Simulation summary

At the HSE06 level, a Ge dangling bond (backed by two Si and one Ge) with added H near the interface of SiO2 on relaxed Si0.75Ge0.25(001) (0.9 Å into the Si0.75Ge0.25 from interface 1) (remark: one site in one model; a lower structure may be missing; this method missed its lab check) shows a binding energy (positive if bound) relative to interstitial H 8.6 Å into the Si0.75Ge0.25 (Fermi level at the VBM of Si0.75Ge0.25) of 2.02 eV, a binding energy (positive if bound) relative to interstitial H 8.6 Å into the Si0.75Ge0.25 (Fermi level at mid-gap of Si0.75Ge0.25) of 2.50 eV and a binding energy (positive if bound) relative to interstitial H 8.6 Å into the Si0.75Ge0.25 (Fermi level at the CBM of Si0.75Ge0.25) of 1.53 eV.